Computed values

In5As4P in Imm2 by r2SCAN meta-GGA (remark: doubtful: the gap is so narrow that the bands may be inverted) -> mh* (harmonic average over directions) 0.059 m_0